{"formula": "CoSi2", "sg": "Fm-3m", "case": "neutral Si vacancy, removed Si referred to the pure element", "xc": "DFT-r2SCAN", "remark": "not checked against measurements", "formation energy [eV]": 2.34}